Computed values

Calculations on a neutral platinum-site vacancy (V_Pt) (next to 5 Se and 1 Te) in Pt3SSe3Te2 in Cm, monoclinic (27-atom cell, from the pure elements) with r²SCAN+D3(BJ) (remark: doubtful: the cell, or its vacuum, may be too small for this result) yield a formation enthalpy of 2.38 eV.

Calculations on a neutral Se vacancy (site 4 of 5) in Zn8S3Se5 in R3m (48-atom cell, from the pure elements) with r²SCAN+rVV10 (remark: doubtful: it includes the strain energy of another functional's geometry) yield a formation enthalpy of 4.11 eV.